Simulation summary

r²SCAN+rVV10 predicts that ZrHf2SSe5 in P3m1 (-0.5% uniaxial strain along [0001]) has a cell parameter a of 3.745 Å, a lattice parameter c of 18.34 Å, a theoretical density of 6.523 g/cm³, a mean nearest-neighbor separation of 2.648 Å, a minimum first-shell distance around Se of 2.666 Å and a maximum first-shell Se–neighbour separation r$_{max}$ of 2.682 Å. rev-vdW-DF2 gives hexagonal NbTe$_4$W in P-6m2 ((0001) in-plane biaxial strain of -2%) a cell parameter a of 3.529 Å, a lattice parameter c of 14.10 Å, a theoretical density of 8.597 g/cm³, a mean nearest-neighbor separation of 2.760 Å, a minimum first-shell distance around W of 2.736 Å and a maximum first-shell W–neighbour separation r$_{max}$ of 2.736 Å.